{"compound": "cubic Sc6Ga2N", "space_group": "Fm-3m, #225", "system": "(001) plane strained biaxially by +1%, remaining dimensions unchanged", "method": "r²SCAN", "DOS near E_F (about ±0.2 eV) [states/eV per atom]": 0.934, "strain-induced change in total energy [meV per atom]": 2.302, "avg. in-plane stress (+ = tension) [GPa]": 1.871}
{"compound": "CsCl-type RhMn", "measured": "RhMn (tetragonal CuAu (L1_0) type, P4/mmm): ordered moment = 2.3 μB (for Mn, 77 K, neutron diffraction)", "method": "SOGGA11", "DOS near E_F (about ±0.2 eV) [states/eV per atom]": 0.847, "Fermi velocity averaged over the Fermi surface [10⁵ m/s]": 3.711, "spin polarisation near the Fermi level [%]": 81.39, "largest local spin magnetic moment μ_spin [μB]": 3.445}